[PBEsol] LiNbO3-type ZnGeO3 (space group R3c, No. 161): CBM effective mass = 0.22 m_0
[r2SCAN] ZnMg3S4 (space group Fmm2): CBM effective mass = 0.26 m_0
[r2SCAN] monoclinic Ga4NAsPSb (space group C2, No. 5): CBM effective mass = 0.08 m_0
[HSE06] monoclinic SrSb2O6 (space group C2/m, No. 12): CBM effective mass = 0.41 m_0
[LDA] monoclinic In2Sb4S8ClF (space group Cm, No. 8): CBM effective mass = 0.31 m_0
[LDA] monoclinic ordered ZrS1.75Se0.25 (space group Cm, No. 8), two-dimensional (2D) nanosheet, 1-layer: CBM effective mass = 0.41 m_0
[PBEsol] orthorhombic Ag2SiSTe2 (space group Cmc21, No. 36): CBM effective mass = 0.11 m_0
[TASK] triclinic ordered MgAs1.75P0.25 (space group P1, No. 1): CBM effective mass = 0.50 m_0
[rev-vdW-DF2] alpha-GaTe: CBM effective mass = 0.13 m_0
[r2SCAN] Cs2CdPbO4 (space group P2/m): CBM effective mass = 0.36 m_0
[PBEsol] PoGa2Se4 (space group I4/m): CBM effective mass = 0.21 m_0
[EV93] monoclinic Mg2VI6 (space group C2/m, No. 12) (remark: doubtful): CBM effective mass = 2.14 m_0
[WC] RbKC2O2 (space group Cmcm): CBM effective mass = 0.64 m_0
[HSEsol] monoclinic AcHO2 (space group P21/m, No. 11): CBM effective mass = 0.39 m_0
[TASK] trigonal AlSiO3 (space group P-31m, No. 162): CBM effective mass = 1.18 m_0
[MS-PBEl] orthorhombic ZnP2 (space group Pna21, No. 33): CBM effective mass = 0.50 m_0